First-principles data

V_O defect in the vicinity of the interface between Al2O3 and the In-terminated (001) surface of InP, 5.8 Å into the amorphous Al2O3 from interface 2, the lower cation-terminated (001) face of InP against Al2O3, at a site bonded to 3 Al by HISS (remark: one site in one model; a nearby site is lower; a lower state of another sort isn't counted; not converged with the cell's size; a lower structure may be missing; the same calculation in HSE06 missed its lab check) => (+2/+1) charge transition level above the VBM of InP 1.34 eV